Ta$_{2}$Ir (space group I4/mmm) / r²SCAN / K$_{0}$: 255 GPa
InSCl (space group R3m) / DFT-LDA / K$_{0}$: 30 GPa
MnFe$_{2}$Si (space group Fm$\bar{3}$m) / BEEF-vdW / K$_{0}$: 234 GPa
Zr$_{3}$Mo$_{13}$ (space group Amm2) / PET-MAD-S 1.6 (machine-learned potential) / K$_{0}$: 161 GPa
ordered HgS$_{0.25}$Te$_{0.75}$ (space group P3m1) / r²SCAN / K$_{0}$: 43 GPa
WMoAuAl$_{5}$ (space group Pmm2) / r²SCAN / K$_{0}$: 165 GPa
BaTaO$_{3}$ (space group Pm$\bar{3}$m) / SevenNet-l3i5 (machine-learned potential) / K$_{0}$: 183 GPa
Ir$_{5}$Ag (space group P4/mmm) / PET-OMAD-S (machine-learned potential) / K$_{0}$: 284 GPa
CO$_{2}$ (space group P4$_{2}$/mnm) / r²SCAN+D3(BJ) / K$_{0}$: 9 GPa; vs observed: CO2 (Pa-3): bulk modulus = 6.35 GPa (150 K, adiabatic)
Mg$_{3}$GeO (space group Pm$\bar{3}$m) / MACE-MPA-0 (machine-learned potential) / K$_{0}$: 79 GPa
InB6N4P3 (space group Imm2) / PET-OMat-S (machine-learned potential) / K$_{0}$: 200 GPa
Ru$_{2}$CoNiAl$_{4}$ (space group P4mm) / r²SCAN / K$_{0}$: 200 GPa
NiAuCu$_{2}$In$_{8}$ (space group I4/mmm) / HSE / K$_{0}$: 71 GPa
AgAl$_{6}$Sn (space group P4/mmm) / PET-MAD-S 1.6 (machine-learned potential) / K$_{0}$: 82 GPa
ScMn$_{2}$Al$_{4}$ (space group I4/mmm) / r²SCAN / K$_{0}$: 91 GPa
Zr5Cu3 (space group P4/mmm) / GGA-PBEsol / K$_{0}$: 120 GPa